Simulation summary

According to r²SCAN+rVV10, the reaction InMe3 → InMe2* + Me* (InMe3 = trimethylindium) on clean TiN(100) surface (1.16 nm² cell) (remark: a structure isn't fully relaxed) has a Bader partial charge on the reacting Ti atom in the transition-state structure of 1.94 e, a Bader partial charge on the reacting N atom in the transition-state structure of -1.80 e, a Bader partial charge on the reacting In atom in the transition-state structure of 1.00 e and a Bader partial charge on the reacting C atom in the transition-state structure of -0.43 e.